Calculated properties

- Pt7Au2 in P-31m, (0001) surface, 20.6 Å film: DFT (PBEsol) density of states within about 0.2 eV of the Fermi level 1.417 states/eV per atom
- NiAl5 in P-3m1: hybrid DFT (HSE06) density of states within about 0.2 eV of the Fermi level 0.313 states/eV per atom
- InGa4Al in C2/m, (100) surface, 6.8 Å film: DFT (PBEsol) density of states within about 0.2 eV of the Fermi level 0.397 states/eV per atom
- BaAgZn2 in R3m: DFT (PBEsol) density of states within about 0.2 eV of the Fermi level 0.582 states/eV per atom, mean Fermi velocity 5.437 10⁵ m/s, shear modulus (Hill average) 15.34 GPa, Young's modulus (Hill average) 41.07 GPa, elastic constant C11 88.32 GPa, elastic constant C12 34.99 GPa
- Co4Pd in R-3m, (11-20)-oriented surface, thickness t = 8.9 Å: HSEsol (remark: doubtful: the cells may be in different spin or electronic states, so their differences needn't come from the stated change) density of states within about 0.2 eV of the Fermi level 0.252 states/eV per atom, spin polarisation near the Fermi level -12.53 %, largest spin moment on one atom 2.346 μB
- CaCo2P2 in P4/nmm: BEEF-vdW density of states within about 0.2 eV of the Fermi level 0.584 states/eV per atom
- Ni2Sn3 in P63/mmc, (0001)-oriented surface, thickness t = 12.4 Å: DFT (PBEsol) (remark: doubtful) density of states within about 0.2 eV of the Fermi level 0.492 states/eV per atom
- Mn2TiS4 in C2/m, (010)-oriented surface, thickness t = 8.2 Å: hybrid DFT (HSE06) density of states within about 0.2 eV of the Fermi level 0.148 states/eV per atom, spin polarisation near the Fermi level 98.70 %, largest spin moment on one atom 4.112 μB
- Rh2Ge in Pnma, (100)-oriented surface, thickness t = 10.8 Å: hybrid DFT (HSE06) density of states within about 0.2 eV of the Fermi level 0.497 states/eV per atom
- In2Te in P-3m1, (0001) surface, 16.6 Å film: MGGAC density of states within about 0.2 eV of the Fermi level 0.334 states/eV per atom
- WCrFeAl in F-43m: HSEsol density of states within about 0.2 eV of the Fermi level 0.509 states/eV per atom, spin polarisation near the Fermi level -99.14 %, largest spin moment on one atom 1.782 μB
- Ni3Cu7 in C2/m: BEEF-vdW density of states within about 0.2 eV of the Fermi level 0.563 states/eV per atom
- SrMgAg5 in I-4m2: MS-B86bl density of states within about 0.2 eV of the Fermi level 0.383 states/eV per atom
- IrPt in R-3m, (10-11) surface, 4.7 Å film: MGGAC density of states within about 0.2 eV of the Fermi level 1.238 states/eV per atom
- CaPd2Au4 in I4/mmm, (101) surface, 12.7 Å film: DFT (r2SCAN) (remark: doubtful) density of states within about 0.2 eV of the Fermi level 0.289 states/eV per atom
- NaFe2Sb2 in I4/mmm, (100)-oriented surface, thickness t = 3.5 Å: DFT-LDA density of states within about 0.2 eV of the Fermi level 0.556 states/eV per atom, spin polarisation near the Fermi level -53.32 %, largest spin moment on one atom 2.655 μB